DFT results

## lithium indium telluride (LiInTe2) in I-42d, no. 122, temperature: 300
Boltzmann equation in PET-MAD, on a structure that the potential relaxed and DFT didn't results
MLIP-BTE ⟨κ_lat⟩ at 300 K: 4.81 W m-1 K-1
phonon thermal conductivity in the direction of highest conductivity at 300 K from Boltzmann transport calculations with an ML potential: 5.80 W m-1 K-1
phonon thermal conductivity κph in the direction where it is lowest, from the Boltzmann equation with an ML potential at 300 K: 4.31 W m-1 K-1
ratio of maximum to minimum directional lattice thermal conductivity at 300 K from the Boltzmann transport equation with a machine learning interatomic potential: 1.35
direction-averaged LTC in the isotopically pure limit at 300 K (MLP-based phonon BTE): 4.89 W m-1 K-1
mean relative phonon linewidth at 300 K (BTE, machine-learning potential): 1.38 %

## Al2 Co2 Fe4 Si3 Ti1 in P-3m1, no. 164
DFT (r2SCAN) results
shear modulus: 160 GPa
elastic modulus: 394 GPa

## Sb2 Se5 Sn2 in P-3m1, no. 164
HSE06+D3 results
magnetic moment: 0.00 μB/atom

## C1 Hf3 Mg1 N3 in Pm-3m, no. 221
DFT (r2SCAN) results
reflectance difference between polarizations at 633 nm: 0 points
avg. imaginary dielectric constant from band-to-band transitions (800–2500 nm): 5.3
⟨σ_abs⟩/V over the 700–1350 nm band for a small sphere in H₂O: 22.9 μm² per μm³
⟨σ_abs⟩/V over the 400–700 nm band for a small sphere in H₂O: 12.0 μm² per μm³

## Pt2IrTeSe5 in Pm, temperature: 300
Boltzmann equation in r2SCAN results
orientation-averaged phonon thermal conductivity at 300 K from r²SCAN Boltzmann transport calculations: 18.09 W m-1 K-1
lowest directional κL at 300 K (r2SCAN): 3.38 W m-1 K-1
r2SCAN anisotropy ratio (max/min) of the lattice thermal conductivity κL at 300 K: 10.3
mode-averaged phonon linewidth normalized by frequency at 300 K with the r2SCAN meta-GGA: 0.3 %
r2SCAN BTE coherent share of κ_lat at 300 K: 0.49 %

## Cu2 Fe1 Se4 Si1 in I-42m, no. 121
DFT (r2SCAN) results
maximum local magnetic moment: 3.28 μB
magnetisation μ0M: 0.00 T
ferromagnetic stabilization energy relative to the lowest competing magnetic order: -15 meV per magnetic atom

## Fe1 O8 Pt2 Sb1 in Cmmm, no. 65, temperature: 300
Boltzmann equation in PET-OMat, on a structure that the potential relaxed and DFT didn't results
MLIP-BTE ⟨κ_lat⟩ at 300 K: 24.52 W m-1 K-1
phonon thermal conductivity in the direction of highest conductivity at 300 K from Boltzmann transport calculations with an ML potential: 40.80 W m-1 K-1
phonon thermal conductivity κph in the direction where it is lowest, from the Boltzmann equation with an ML potential at 300 K: 16.30 W m-1 K-1
ratio of maximum to minimum directional lattice thermal conductivity at 300 K from the Boltzmann transport equation with a machine learning interatomic potential: 2.50
direction-averaged LTC in the isotopically pure limit at 300 K (MLP-based phonon BTE): 24.72 W m-1 K-1
mean relative phonon linewidth at 300 K (BTE, machine-learning potential): 1.01 %

## calcium cobalt nitride (CaCoN) in P4_2/mmc, no. 131
DFT (r2SCAN) results
ρ: 4.20 g/cc
E_compound − E_competing phases: -21 meV atom⁻¹
atomization energy per atom: 4.58 eV/atom